Calculated properties

crystal & symmetry & system & method & remark & formation energy E_f [eV] \\
\hline
monoclinic InAl₅As₅Sb & #8 & neutral interstitial hydrogen (Hᵢ), 36-atom cell, from the pure elements & PET-OMat-S (machine-learned potential) & - & 1.03 \\
trigonal Ga₂Al₄AsSb₅ & #156 & neutral gallium-on-aluminum antisite (Ga_{Al}) (site 3 of 4), 36-atom cell, from the pure elements & PET-OMat-S (machine-learned potential) & - & 0.19 \\
trigonal Fe₆BSi₂ & #157 & neutral boron-on-silicon antisite (B_{Si}), 27-atom cell, from the pure elements & PBEsol & - & 0.85 \\
hexagonal Y₃O & #182 & neutral native oxygen interstitial (Oᵢ), 24-atom cell, Y-rich & LDA & doubtful: it includes the strain energy of another functional's geometry & -0.13 \\
triclinic Sr₃Zn₈Ga₃ & #2 & neutral zinc vacancy defect (v_{Zn}) (8-fold site), 28-atom cell, from the pure elements & vdW-DF-cx & doubtful: it includes the strain energy of another functional's geometry & 1.10 \\
cubic Ag₄SnBi & #216 & neutral interstitial hydrogen (Hᵢ), 24-atom cell, from the pure elements & LDA & doubtful: it includes the strain energy of another functional's geometry & 0.04 \\
monoclinic Lu₂GeSiO₇ & #8 & neutral oxygen vacancy defect (v_{O}) (site 2 of 5), 33-atom cell, from the pure elements & PBEsol+D3(BJ) & doubtful: it includes the strain energy of another functional's geometry & 6.07 \\
hexagonal Ti₄AlSiC₂ & #187 & neutral native carbon interstitial (Cᵢ), 32-atom cell, from the pure elements & PET-OMAD-S (machine-learned potential) & - & 0.86 \\
tetragonal Cs₂RhF₄Cl₂ & #139 & neutral cesium vacancy defect (v_{Cs}), 36-atom cell, from the pure elements & r2SCAN & - & 5.61 \\
orthorhombic SnZnSe₂ & #59 & neutral tin-on-zinc antisite (Sn_{Zn}), 32-atom cell, from the pure elements & r2SCAN & - & 1.46 \\
W₂SnS₄Se₂ & - & neutral tungsten vacancy defect (v_{W}) (next to 3 S and 3 Se) in a sheet, 27-atom cell, from the pure elements & PET-OMAD-S (machine-learned potential) & - & 4.74 \\
GaAl7N8 & Amm2 & neutral Al vacancy (site 1 of 5), 48-atom cell, from the pure elements & r2SCAN & - & 8.57 \\
rhombohedral Co₄NiCu₃ & #166 & neutral copper-on-cobalt antisite (Cu_{Co}) (next to 6 Co, 4 Cu and 2 Ni), 32-atom cell, from the pure elements & r2SCAN & - & 0.17 \\
rhombohedral Mg₂ScAu₄Al & #166 & neutral scandium vacancy defect (v_{Sc}), 32-atom cell, from the pure elements & r2SCAN & - & 2.39 \\
tetragonal TaW₂Mo & #99 & neutral molybdenum-on-tungsten antisite (Mo_{W}) (14-fold site), 32-atom cell, from the pure elements & PBEsol & - & -0.08 \\
monoclinic Ga₆Al₂N₅P₃ & #6 & neutral gallium vacancy defect (v_{Ga}) (site 4 of 6), 32-atom cell, from the pure elements & r2SCAN & doubtful & 3.19 \\
trigonal GaB₂NAs₂ & #156 & neutral boron vacancy defect (v_{B}) (next to 1 N), 54-atom cell, from the pure elements & r2SCAN+D3(BJ)+SOC & doubtful: it includes the strain energy of another functional's geometry & 2.39 \\
Y4Ag3Ga & R-3m & neutral Ag-on-Y antisite (next to 5 Ag and 3 Ga), 32-atom cell, from the pure elements & r2SCAN+D3(BJ) & - & 1.27 \\
SrNiCuSi & P-6m2 & neutral Ni-on-Cu antisite, 32-atom cell, from the pure elements & r2SCAN & - & -0.36 \\
monoclinic ZnN₂H₄Te & #4 & neutral hydrogen vacancy defect (v_{H}) (site 3 of 4), 32-atom cell, from the pure elements & r2SCAN & - & 1.70 \\
Ti2Cr2GaS8 & Imm2 & neutral Ti vacancy, 26-atom cell, from the pure elements & HSE06 & doubtful: it includes the strain energy of another functional's geometry & 6.69 \\
tetragonal MgPd₂Cu & #123 & neutral magnesium vacancy defect (v_{Mg}), 32-atom cell, from the pure elements & HSE06 & doubtful: it includes the strain energy of another functional's geometry & 2.57 \\
rhombohedral CuSn₂SeS₃ & #166 & neutral copper vacancy defect (v_{Cu}), 28-atom cell, from the pure elements & HSE06 & doubtful: it includes the strain energy of another functional's geometry & -0.16 \\
tetragonal HfTi₄C₅ & #87 & neutral carbon vacancy defect (v_{C}) (next to 1 Hf and 5 Ti), 40-atom cell, from the pure elements & optB88-vdW & doubtful: it includes the strain energy of another functional's geometry & 0.97 \\
TiMoCN & P3 & neutral N vacancy, 36-atom cell, from the pure elements & r2SCAN & - & 2.12 \\
monoclinic Al₂TaNbO₈ & #8 & neutral interstitial helium (Heᵢ), 36-atom cell, from the pure elements & HSE06 & - & 0.25 \\
trigonal VTaCSi & #164 & neutral tantalum vacancy defect (Va_{Ta}), 32-atom cell, from the pure elements & MS0 & doubtful: it includes the strain energy of another functional's geometry & 2.62 \\
hexagonal Zr₃PdNiCuAl₃ & #174 & neutral aluminum vacancy defect (v_{Al}), 27-atom cell, from the pure elements & PBEsol & - & 3.17 \\
triclinic Sn₃Ge₃STe₅ & #1 & neutral sulfur-on-tin antisite (S_{Sn}) (next to 2 S and 4 Te), 24-atom cell, from the pure elements & r2SCAN & - & 1.22 \\
rhombohedral K₄PtP₂ & #166 & neutral platinum-on-phosphorus antisite (Pt_{P}), 28-atom cell, from the pure elements & BEEF-vdW & doubtful: it includes the strain energy of another functional's geometry & 1.33 \\
monoclinic InGa₄AsSb₄ & #8 & neutral interstitial copper (Cuᵢ), 30-atom cell, from the pure elements & HSE06 & doubtful: it includes the strain energy of another functional's geometry & 1.66 \\
MgRh2Si & Cmcm & neutral Rh vacancy, 24-atom cell, from the pure elements & PET-OMAD-S (machine-learned potential) & - & 2.00 \\